- orthorhombic Ge3Ti (Cmcm): PBEsol average DOS within approximately ±0.2 eV of the Fermi level 0.377 states/eV per atom
- orthorhombic Ni3Ta (Pmmn): HSE06 average DOS within approximately ±0.2 eV of the Fermi level 0.344 states/eV per atom